formula  symmetry  system  method  result
Y3CuO6  P-1  -  TPSSh  theoretical min. direct gap 1.938 eV
cubic NaAg3HfTe4  P-43m  +2.4% uniaxial strain along [001], other dimensions held  PBEsol0  theoretical min. direct gap 3.537 eV
monoclinic ScGaCl6  C2  -  HSE06+D3  theoretical min. direct gap 4.882 eV; median optical transition energy 10.26 eV
cubic MgNbOsAl  F-43m  -  N12  theoretical min. direct gap 1.086 eV